Computed values

Compound	Symmetry	Theory	Voigt–Reuss–Hill shear modulus [GPa]	Hill-averaged Young's modulus [GPa]	Maximum zone-centre vibrational frequency of the computational cell [cm^-1]	Mixing enthalpy with respect to I-42m AgHg2GaSe4 and I-42m AgHg2GaS4 [meV atom⁻¹]	Poisson's ratio (Voigt–Reuss–Hill average)	Polycrystalline longitudinal sound velocity [km/s]
AgHg2GaSe2S2	Fmm2	DFT (PBEsol)	16.82	46.14	309.9	5.690	0.371	3.504